DFT results

With r²SCAN+rVV10, we obtain for LaS₂Br₂ (space group C2/m, no. 12) a hole density of states mass of 17 m_e, an effective density of valence states at 300 K of 1.7e+21 per cm³ and a distance to the next valence band of 0.34 eV.